First-principles data

InGaZnO₄ (amorphous, low density, 5.24 g/cm³), O atom (bonded to 2 Ga and 1 Zn; 3.49 Å from the defect) at an O vacancy (charge +2; the missing O was bonded to 1 In, 1 Ga and 1 Zn; nearest metals In at 2.6 Å, Zn at 2.9 Å and Zn at 3.4 Å) by DFT (r2SCAN) (remark: not checked against measurements; a learned potential made the glass; includes a lasting rearrangement of the glass; without the cell's charged background, about 0.2 eV higher per unit of positive charge; with the core hole its sign may differ) => initial-state contribution to the O 1s binding energy shift from the average over O atoms in the defect-free film 0.37 eV, initial-state O 1s core-level binding energy shift relative to the same atom in the defect-free structure 0.37 eV